Simulation summary

monoclinic (P21/c) ZrO₂ with Y on 6.25% and Sc on 6.25% of cation sites and compensating vacancies on 3.12% of O sites, zero pressure, one Zr₂₈Y₂Sc₂O₆₂ SQS
functional: r²SCAN+rVV10
remark: not checked against measurements; a more distorted form of the stress-free polar phase is lower
relative energy with respect to the ferroelectric Pca2_1 phase: -25.8 meV per formula unit

non-polar orthorhombic ZrO₂ (space group Pbcn) co-doped with 12.5 cat.% In and 12.5 cat.% Ta, zero pressure, one Zr₂₄In₄Ta₄O₆₄ SQS
functional: PBEsol
remark: not checked against measurements
relative energy with respect to the ferroelectric Pca2_1 phase: 53.5 meV per formula unit

antipolar orthorhombic (Pbca) Hf₀.₅Zr₀.₅O₂ doped with 18.8 cat.% Ti, zero pressure, one Hf₁₃Zr₁₃Ti₆O₆₄ SQS
functional: r²SCAN+rVV10
remark: not checked against measurements
relative energy with respect to the ferroelectric Pca2_1 phase: -6.7 meV per formula unit

tetragonal (P42/nmc) Hf0.5Zr0.5O2 with Ge on 18.8% of the cation sites, stress-free, one quasi-random Hf13Zr13Ge6O64 cell
functional: PBEsol
remark: the same calculation in r2SCAN+rVV10 missed its lab check; the polar phase is strongly distorted; the tetragonal cell is distorted, and is tetragonal only on average
relative energy with respect to the ferroelectric Pca2_1 phase: -32.8 meV per formula unit

O-deficient, N-doped tetragonal Hf₀.₅Zr₀.₅O₂ (P42/nmc) with 3.12% N on anion sites and 1.56% compensating vacancies on O sites, zero pressure, one Hf₁₆Zr₁₆O₆₁N₂ SQS
functional: LDA
remark: the same calculation in r2SCAN+rVV10 missed its lab check
relative energy with respect to the ferroelectric Pca2_1 phase: 16.1 meV per formula unit

Ga/Ta-codoped Hf₀.₅Zr₀.₅O₂ in the antipolar Pbca phase, 12.5 cation% Ga and 12.5 cation% Ta, zero pressure, one Hf₁₂Zr₁₂Ga₄Ta₄O₆₄ SQS
functional: HSE06 on r²SCAN+rVV10 geometries
remark: not checked against measurements
relative energy with respect to the ferroelectric Pca2_1 phase: 27.7 meV per formula unit

vacancy-compensated antipolar Pbca-ZrO₂ (12.5 cation% Y, 6.25 cation% Ce, 3.12% of O sites vacant), zero pressure, one Zr₂₆Y₄Ce₂O₆₂ SQS
functional: r²SCAN
remark: not checked against measurements; the polar phase is strongly distorted; the antipolar phase is strongly distorted
relative energy with respect to the ferroelectric Pca2_1 phase: 2.1 meV per formula unit

nonpolar orthorhombic Pbcn polymorph of HfO₂ in which La occupies 3.12% and Al occupies 3.12% of the metal sites while vacancies on 1.56% of the O sites maintain electroneutrality, zero pressure, one Hf₃₀LaAlO₆₃ SQS
functional: HSE06 on r²SCAN+rVV10 geometries
remark: not checked against measurements
relative energy with respect to the ferroelectric Pca2_1 phase: 5.7 meV per formula unit

P21/c-phase Hf₀.₅Zr₀.₅O₂ with 6.25% of the cation sites taken by Gd and 3.12% of the anion sites taken by F, zero pressure, one Hf₁₅Zr₁₅Gd₂O₆₂F₂ SQS
functional: r²SCAN
remark: not checked against measurements
relative energy with respect to the ferroelectric Pca2_1 phase: -45.7 meV per formula unit

t-phase Hf₀.₅Zr₀.₅O₂ (P42/nmc) with 18.8% Yb (cation-site basis) and 4.69% compensating O vacancies (O-site basis), zero pressure, one Hf₁₃Zr₁₃Yb₆O₆₁ SQS
functional: HSE06 on r²SCAN+rVV10 geometries
remark: the same calculation in r2SCAN+rVV10 missed its lab check; the polar phase is strongly distorted; nearer to cubic than to tetragonal
relative energy with respect to the ferroelectric Pca2_1 phase: -43.5 meV per formula unit

antipolar orthorhombic (Pbca) HfO₂ doped with 12.5 cat.% Sn, zero pressure, one Hf₂₈Sn₄O₆₄ SQS
functional: HSE06 on r²SCAN+rVV10 geometries
remark: not checked against measurements
relative energy with respect to the ferroelectric Pca2_1 phase: -7.8 meV per formula unit

monoclinic HfO₂ (P21/c) with Sc on 6.25% of its metal sites, 1.56% of its O sites vacant as charge compensation and an extra 3.12% vacant without it, zero pressure, one Hf₃₀Sc₂O₆₁ SQS
functional: r²SCAN+rVV10
remark: not checked against measurements
relative energy with respect to the ferroelectric Pca2_1 phase: -33.6 meV per formula unit

tetragonal (P42/nmc) Hf0.5Zr0.5O2 with Y on 6.25% of the cation sites and F on 3.12% of the anion sites, stress-free, one quasi-random Hf15Zr15Y2O62F2 cell
functional: r²SCAN
remark: the same calculation in r2SCAN+rVV10 missed its lab check; the tetragonal cell has distorted in this method
relative energy with respect to the ferroelectric Pca2_1 phase: 49.9 meV per formula unit

antipolar orthorhombic (Pbca) Hf0.5Zr0.5O2 with Dy on 18.8% of the cation sites and compensating vacancies on 4.69% of the O sites, stress-free, one quasi-random Hf13Zr13Dy6O61 cell
functional: PBEsol
remark: not checked against measurements; the polar phase is strongly distorted; a more distorted form of the stress-free polar phase is lower; the antipolar phase is strongly distorted; a more distorted form of the stress-free antipolar phase is lower
relative energy with respect to the ferroelectric Pca2_1 phase: -20.0 meV per formula unit

monoclinic HfO₂ in P21/c symmetry with an Zr fraction of 75% on the cation sites, dopants occupying neighbouring cation planes in turn, the planes normal to c of the polar phase, σ = 0, Zr₂₄Hf₈O₆₄ supercell
functional: LDA
remark: not checked against measurements
relative energy with respect to the ferroelectric Pca2_1 phase: -41.7 meV per formula unit

tin-doped HfO₂, monoclinic P21/c polymorph, 18.8% cation-site doping, zero pressure, one Hf₂₆Sn₆O₆₄ SQS
functional: r²SCAN
remark: not checked against measurements
relative energy with respect to the ferroelectric Pca2_1 phase: -48.0 meV per formula unit

non-polar orthorhombic (Pbcn) Hf0.75Zr0.25O2, stress-free, one quasi-random Hf24Zr8O64 cell
functional: PBEsol
remark: not checked against measurements
relative energy with respect to the ferroelectric Pca2_1 phase: 74.2 meV per formula unit

antipolar Pbca phase of HfO₂ with Pb substituted on 6.25% of the cation sites and 3.12% of the O sites vacant for charge compensation, zero pressure, one Hf₃₀Pb₂O₆₂ SQS
functional: r²SCAN+rVV10
remark: not checked against measurements
relative energy with respect to the ferroelectric Pca2_1 phase: -19.4 meV per formula unit

Sc/Ta co-doped tetragonal Hf₀.₅Zr₀.₅O₂ (P42/nmc) with 12.5% Sc and 12.5% Ta on the cation sites, zero pressure, one Hf₁₂Zr₁₂Sc₄Ta₄O₆₄ SQS
functional: r²SCAN+rVV10
remark: this method missed its lab check
relative energy with respect to the ferroelectric Pca2_1 phase: 51.3 meV per formula unit

titanium-doped ZrO₂, monoclinic P21/c polymorph, 9.38% cation-site doping, zero pressure, one Zr₂₉Ti₃O₆₄ SQS
functional: r²SCAN
remark: not checked against measurements
relative energy with respect to the ferroelectric Pca2_1 phase: -49.5 meV per formula unit

O-deficient antipolar orthorhombic (Pbca) Hf₀.₅Zr₀.₅O₂ with 3.12% of the O sites vacant, uncompensated, zero pressure, one Hf₁₆Zr₁₆O₆₂ SQS
functional: r²SCAN+rVV10
remark: not checked against measurements
relative energy with respect to the ferroelectric Pca2_1 phase: -18.8 meV per formula unit

monoclinic (P21/c) HfO2 with Er on 12.5% of the cation sites and compensating vacancies on 3.12% of the O sites, stress-free, one quasi-random Hf28Er4O62 cell
functional: r²SCAN
remark: not checked against measurements
relative energy with respect to the ferroelectric Pca2_1 phase: -36.3 meV per formula unit

tetragonal ZrO₂ in P42/nmc with Al at 6.25% and Y at 6.25% of the cation sites and O vacancies at 3.12% of the O sites for charge neutrality, zero pressure, one Zr₂₈Al₂Y₂O₆₂ SQS
functional: r²SCAN+rVV10
remark: this method missed its lab check; a more distorted form of the stress-free polar phase is lower
relative energy with respect to the ferroelectric Pca2_1 phase: -58.3 meV per formula unit

vacancy-compensated antipolar Pbca-HfO₂ (12.5 cation% La, 6.25 cation% Ti, 3.12% of O sites vacant), zero pressure, one Hf₂₆La₄Ti₂O₆₂ SQS
functional: PBEsol
remark: not checked against measurements; the polar phase is strongly distorted
relative energy with respect to the ferroelectric Pca2_1 phase: -12.3 meV per formula unit

monoclinic (P21/c) ZrO₂ with Gd on 3.12% and Ga on 3.12% of cation sites and compensating vacancies on 1.56% of O sites, zero pressure, one Zr₃₀GdGaO₆₃ SQS
functional: r²SCAN
remark: not checked against measurements
relative energy with respect to the ferroelectric Pca2_1 phase: -42.2 meV per formula unit

monoclinic ZrO₂ (P21/c) with La on 6.25% of its metal sites, 1.56% of its O sites vacant as charge compensation and an extra 1.56% vacant without it, zero pressure, one Zr₃₀La₂O₆₂ SQS
functional: r²SCAN
remark: not checked against measurements
relative energy with respect to the ferroelectric Pca2_1 phase: -23.7 meV per formula unit

Sm-substituted m-phase ZrO₂ (P21/c) with a Sm cation fraction of 6.25% and a compensating O-vacancy fraction of 1.56%, zero pressure, one Zr₃₀Sm₂O₆₃ SQS
functional: HSE06 on r²SCAN+rVV10 geometries
remark: not checked against measurements
relative energy with respect to the ferroelectric Pca2_1 phase: -51.4 meV per formula unit

O-deficient, N-doped tetragonal Hf₀.₅Zr₀.₅O₂ (P42/nmc) with 6.25% N on anion sites and 3.12% compensating vacancies on O sites, zero pressure, one Hf₁₆Zr₁₆O₅₈N₄ SQS
functional: r²SCAN
remark: the same calculation in r2SCAN+rVV10 missed its lab check
relative energy with respect to the ferroelectric Pca2_1 phase: 14.0 meV per formula unit

Mn-substituted m-phase Hf₀.₅Zr₀.₅O₂ (P21/c) with a Mn cation fraction of 6.25% and a compensating O-vacancy fraction of 3.12%, zero pressure, one Hf₁₅Zr₁₅Mn₂O₆₂ SQS
functional: r²SCAN+rVV10
remark: not checked against measurements
relative energy with respect to the ferroelectric Pca2_1 phase: -36.8 meV per formula unit

In/Nb-codoped HfO₂ in the antipolar Pbca phase, 3.12 cation% In and 3.12 cation% Nb, zero pressure, one Hf₃₀InNbO₆₄ SQS
functional: r²SCAN
remark: not checked against measurements
relative energy with respect to the ferroelectric Pca2_1 phase: -15.6 meV per formula unit

non-polar orthorhombic (Pbcn) HfO2 with Se on 6.25% of the anion sites, σ = 0, Hf₃₂O₆₀Se₄ supercell
functional: r²SCAN+rVV10
remark: not checked against measurements
relative energy with respect to the ferroelectric Pca2_1 phase: -8.5 meV per formula unit

tetragonal (P42/nmc) ZrO₂ doped with 3.12 at.% Ge (cation basis), zero pressure, one Zr₃₁GeO₆₄ SQS
functional: r²SCAN+rVV10
remark: this method missed its lab check
relative energy with respect to the ferroelectric Pca2_1 phase: -2.2 meV per formula unit